First-principles data

With PBEsol, we obtain for the step along [1-10] on the (110) surface of RuAl [Pm-3m] (unreconstructed, one layer high, from the vicinal (3 3 -1) surface with terraces 8.9 Å wide, lowest-energy edge termination in PBEsol at midway chemical potentials, whose least coordinated atom is Al with 7 neighbours, with 0.5 more Al atoms per period than the crystal and its terraces would have) an E_step(unrelaxed) − E_step(relaxed) per step period of 93 meV, a broken-bond count per step-edge repeat length (terrace contribution subtracted, neighbour cut-off 3.09 Å) of 4, a period along the step edge of 4.21 Å and a step height of 2.11 Å. Calculations on the close-packed step with a square microfacet (A-step) on the N termination of the (111) surface of TiN [Fm-3m, cubic] (unreconstructed, one layer high, from the vicinal (335) surface with terraces 9.5 Å wide, second lowest-energy edge termination in PBEsol at midway chemical potentials, whose least coordinated atom is Ti with 3 neighbours, with 1.3 fewer N atoms per period than the crystal and its terraces would have) with PBEsol yield an E_step(unrelaxed) − E_step(relaxed) per step period of -2085 meV, a broken-bond count per step-edge repeat length (terrace contribution subtracted, neighbour cut-off 2.53 Å) of 0.0, a period along the step edge of 2.98 Å and a step height of 2.43 Å.